First-principles data

Compound, Case, Functional, Fe–N(ligand ring) bond length (mean) [Å], Mean Fe–O(aqua) distance [Å], n_HB donated to outer-shell waters, Number of hydrogen bonds accepted from outer-sphere water molecules
aqueous [Fe(C3H4N2)2(H2O)4]³⁺, "octahedral, sextet, ligand bound by 2 ring N, protonated at ring N ×2; ligand, in any protonation state: imidazole", B3LYP-D4/C-PCM with 12 explicit outer waters, 2.084, 2.049, 9, 1
monocation [Fe(C2H2N3)(H2O)5]⁺ in water solution, "octahedral, quintet, ligand bound by 1 ring N; ligand, in any protonation state: 1,2,4-triazole", B3LYP-D4/C-PCM with 12 explicit outer waters, 2.114, 2.196, 9, 7